FeCo₂PdN (iron cobalt palladium nitride) (P4/mmm, tetragonal)
functional: DFT (r2SCAN)
unit cell dimension a: 3.767 Å
cell parameter along the c axis: 3.887 Å
ρ_calc: 8.853 g/cm³
average nearest-neighbour interatomic distance: 2.052 Å
shortest center-to-vertex distance in the N coordination polyhedron: 1.884 Å
longest N–X distance (X = first-shell neighbor): 1.944 Å

Cu3Ag3Al2 (P-62m)
functional: DFT (LDA)
DOS within ~0.2 eV of EF: 0.229 states/eV per atom

dihafnium silicide (I4/mcm, tetragonal), +2.4% biaxial strain parallel to (001)
functional: HSEsol
remark: doubtful
DOS within ~0.2 eV of EF: 0.316 states/eV per atom

intermetallic NbInSn (Cmcm, orthorhombic), at the lattice parameters of ZrInSn
functional: DFT-PBEsol
frequency of the lowest Γ-point optical mode (negative values denote imaginary frequencies): 54.19 cm⁻¹

Ca₄Au₄Bi₃As (calcium gold bismuth arsenide) (Imm2, orthorhombic)
functional: r²SCAN+SOC
DOS within ~0.4 eV of EF: 0.170 states/eV per atom

HfNi₆Ge (hafnium nickel germanide) (P6̄m2, hexagonal)
functional: HSE12
calculated band-gap energy: 0.00 eV

Ta₂Nb₂AsSb₃ (Pmm2, orthorhombic)
functional: AM05
DOS within ~0.2 eV of EF: 0.239 states/eV per atom

Ga₄Sb₃P (P4̄3m, cubic), under uniaxial strain of -4.5% in the [111] direction, other dimensions fixed
functional: HISS
total energy per atom referenced to zero strain: 24.02 meV per atom
σ (uniaxial, tension positive): -6.738 GPa